With PBEsol on HSE06 geometries, we obtain for La at the Zr position adjacent to a missing O atom in m-ZrO2 (charge -2, spin 1/2, on the O site with 3 Zr at a mean 2.09 Å, about C1 symmetry, nucleus: Zr with 7 O at 2.06 to 2.26 Å, 3.55 Å from the atom with the most spin) (remark: not checked against measurements) a quadrupole interaction constant eQV_zz/h for zirconium-91 of -21.7 MHz.